formula & system & functional & remark & result \\
\hline
OH-terminated a-InGaZnO4, reconstructed, with 0.9 Br/nm² substituted for OH & recoil ejection of Br from the surface, single recoil event of 4.526 eV, outermost Br knocked outward at 0° to the surface normal, 1 Br-In bond to the substrate, 1.16 nm² supercell at 0 K & r²SCAN molecular dynamics & a learned potential made the glass & perpendicular kinetic energy E⊥ of Br at 16.3 fs 4.02 eV; perpendicular kinetic energy E⊥ of Br at 32.8 fs 3.28 eV; perpendicular kinetic energy E⊥ of Br at 52.3 fs 2.57 eV; perpendicular kinetic energy E⊥ of Br at 73.3 fs 2.02 eV; perpendicular kinetic energy E⊥ of Br at 97.3 fs 1.61 eV; perpendicular kinetic energy E⊥ of Br at 122.8 fs 1.36 eV \\
SiHMe3 adsorbed on θ-TaN(0001), with a full layer of NH in the places of the next N & not dissociated, surface concentration 1.12E14 cm-2 & r²SCAN+rVV10 & an idealized termination & minimum nonbonded H(ads)···H(surf) distance 2.08 Å \\
the reaction HCOOH* → COOH* + H* on Ir(111) precovered with 2.5 Me-amd per nm² & 1.61 nm² cell, Me-amd: N,N'-dimethylacetamidinate & r²SCAN+rVV10//rev-vdW-DF2 & the same calculation in rev-vdW-DF2 missed its lab check on clean surfaces' barriers; any barrier to entering the layer is left out & Ea,app (from the gas-phase reactant) -0.33 eV \\
cubic La2O3 & interstitial W atom (W_i) & r²SCAN with HSE06 band edges & a lower state may be missing; an unsure finite-size correction; a charge may not be stable & zero-phonon line for electron capture in charge state +4 2.50 eV; lattice relaxation energy for electron capture by the +4 charge state 1.04 eV; average phonon energy for electron capture in charge state +4 48 meV; lower bound to the Huang-Rhys S factor for electron capture at a centre in charge state +4 21.7; classical ΔEb for nonradiative electron capture at charge +4 0.50 eV; photoluminescence linewidth at 300 K for recombination of a conduction-band electron with the defect in charge state +4 0.62 eV \\